* monoclinic hafnia (No. 14), N-on-O substitution, O site, CN = 4 (Hf), d_avg = 2.20 Å, M = 1 μB (q = 0), 0 μB (q = -1), metastable at q = 0: DD-r2SCAN (remark: one charge is never the lowest (negative U)) total mass-weighted distortion ΔQ (0/-1) 3.17 amu^½ Å, maximum atomic displacement between charge states 0 and -1 0.17 angstrom
* Ta impurity in the bcc-Mo Σ3(110) twist GB, most stable site, solute coverage of 1 atom per 0.84 nm²: DFT (r2SCAN) shortest Ta–Mo interatomic distance involving the solute 2.76 angstrom, Bader charge of the Ta solute 0.61 e, atomic volume of the Ta solute (Voronoi) 16.5 Å^3
* amorphous SiO2 with 4.1 OH per nm², bis(ethylcyclopentadienyl)ruthenium adsorbed on a full inhibitor layer of butyltrihydroxysilane (bound by Si(nBu)(OH)3 + H* → SiC4H11O2* + H2O; 2.8 per nm²), 1.45 nm² cell: optB88-vdW//r2SCAN+rVV10 (remark: not checked against measurements; one patch of a glass that a learned potential made; the slab has a lower form) E_ads of the molecule (negative = bound) -1.21 eV
* amorphous Si3N4 with surface densities of 4.3 NH2 and 4.3 NH per nm², reaction N-H* + HfI4 → N-HfI3* + HI at a full inhibitor layer of butanal (bound by butanal → C4H8O*; 0.9 per nm²), cell footprint 1.16 nm², gas pressure set to 10 Pa: transition-state theory on HSE06-D3(BJ)//r2SCAN+rVV10 (remark: not checked against measurements; its edge-sharing tetrahedra may be unusually reactive; one patch of a glass that a learned potential made; other bonds change too; the slab has a lower form; with estimated vibrations) common logarithm of the net per-site reaction rate in s⁻¹ at 150 °C, competition from other reactions ignored 4.0, common logarithm of the net per-site reaction rate in s⁻¹ at 250 °C, competition from other reactions ignored 3.9, common logarithm of the net per-site reaction rate in s⁻¹ at 350 °C, competition from other reactions ignored 3.9
* wurtzite-structure GaN containing 12.5 at.% strontium and 12.5 at.% titanium relative to total cations, no applied stress, one SQS realization with cell contents Ga36Sr6Ti6N48: DFT (r2SCAN) (remark: the same calculation in HSE06 missed its lab check) computed bandgap (counting any defect levels) 1.40 eV
* low-density amorphous InGaZnO4 (5.53 g/cm³), Ga atom (bonded to 4 O at 1.80 to 1.91 Å) (the lower in coupling of 2 such), quenched sample no. 5, free of defects: LAK on r2SCAN geometries (remark: such values missed their lab check; a learned potential made the glass) gallium-71 quadrupolar coupling C_Q 18.7 MHz
* gas-phase electron-impact dissociative ionization e + SiF3I → SiF2I⁺ + F + 2e: CCSD(T)//ωB97X-D3(BJ) (remark: not checked against measurements) 0 K thermochemical threshold energy 14.87 eV
* surface reaction chain-C6(ads) → 2 CCC(ads) on the Al-terminated (110) surface of Al3Ti, chain-C6: a chain of bare carbon atoms: harmonic transition-state theory on optB88-vdW//rev-vdW-DF2 (remark: the same calculation in rev-vdW-DF2 missed its lab check on barriers; the surface itself rearranges) log10(k1/s⁻¹), forward step, T = 200 °C 10.8, log10(k1/s⁻¹), forward step, T = 300 °C 11.2, log10(k1/s⁻¹), forward step, T = 400 °C 11.4, log10 of the reverse rate constant in s⁻¹ at 300 °C, per site at unit coverages -5.8
* fcc Ir (Fm-3m), interstitial N, in the lowest form on its migration path: RPBE (remark: the same calculation in PBEsol missed its lab check) isotropic elastic dipole (positive for lattice expansion) 22.5 eV
* Al–N bond cleavage by aqueous HF in [Al(OH)3–NH2]⁻ (a cluster model of AlN in alkaline solution), 3 additional explicit water molecules, 1 M etchant, pathway in which the metal first binds the incoming group: LC-ωPBE-D3(BJ)/SMD//B3LYP-D4 (remark: this method missed its lab check; the metal has fewer neighbors than in many solids, so may react far more easily than its film; the metal may hold too few waters; ωB97M-V's barriers on metals are below measured ones) Gibbs free energy of activation ΔG‡ at 25 °C for the greatest climb from the reactants or any previously reached minimum 16.2 kJ/mol, per-bond log10 TST rate (rate in s⁻¹) for 1 M etchant at T = 25 °C 9.9
* gaseous WCp2H, name: bis(cyclopentadienyl)hydridotungsten: ωB97X-D3(BJ) Hirshfeld charge of the tungsten atom 0.20 e, Hirshfeld partial charge on each cyclopentadienyl group -0.04 e, Hirshfeld charge on the terminal H atom bonded to the central W -0.11 e, Hirshfeld ρs(W) 0.81, Hirshfeld spin population on each cyclopentadienyl ligand 0.09, Hirshfeld spin population on the terminal H atom bonded to the central W 0.00
* Si(110):H with one Si–H bond per top-layer atom, reaction Si-H* + SnCl4 → Si-SnCl3* + HCl, cell footprint 1.25 nm², gas pressure set to 10 Pa: transition-state theory on optB88-vdW//r2SCAN+rVV10 (remark: r2SCAN+rVV10 missed its lab check on sticking probabilities; with estimated vibrations) common logarithm of the net per-site reaction rate in s⁻¹ at 150 °C, competition from other reactions ignored -15.7, common logarithm of the net per-site reaction rate in s⁻¹ at 250 °C, competition from other reactions ignored -12.7, common logarithm of the net per-site reaction rate in s⁻¹ at 350 °C, competition from other reactions ignored -10.6, common logarithm of the net per-site reaction rate in s⁻¹ at 450 °C, competition from other reactions ignored -9.1
* pair of neutral Al and Cu atoms in vacuum, energetically lowest electronic state obtained: scalar-relativistic r2SCAN E(HOMO) at a distance of 1.1 Å -4.53 eV, E(HOMO) at a distance of 1.2 Å -4.28 eV, E(HOMO) at a distance of 1.3 Å -4.10 eV, E(HOMO) at a distance of 1.4 Å -3.96 eV, E(HOMO) at a distance of 1.5 Å -4.25 eV, E(HOMO) at a distance of 1.6 Å -4.32 eV
* Si2N2O (Cmc21), F on O's site, charge +1, Cs symmetry: PBEsol at r2SCAN's lattice mean separation of the defect's fluorine atom from 2 neighbouring silicon atoms 1.791 angstrom
* gaseous SO2Br2⁻, doublet, anion of: dibromodioxosulfur: ωB97X-D3(BJ) S–O interatomic distance (central atom to ligand) 1.440 angstrom, S–Br interatomic distance (central atom to ligand) 2.528 angstrom, ∠Br–S–Br 118 deg, Br–S–O angle 106 deg, ∠O–S–O 117 deg
* Co native oxide surface model: wurtzite CoO(0001), 5.7 OH/nm², all bridging, reaction O-H* + Ru(EtCp)2 → O-Ru(EtCp)* + EtCpH (Ru(EtCp)2 = bis(ethylcyclopentadienyl)ruthenium) at a full inhibitor layer of aniline (bound by aniline + OH* → C6H6N* + H2O; 3.6 per nm²), supercell area of 1.40 nm²: r2SCAN+rVV10 (remark: not checked against measurements; a higher saddle may lie on the way; an unconfirmed saddle; other bonds change too) transition-state energy referenced to the reactants at infinite separation 2.55 eV, activation barrier from the adsorbed state 3.31 eV, ΔETS = ETS(with inhibitor) − ETS(without inhibitor), best site on each surface 1.71 eV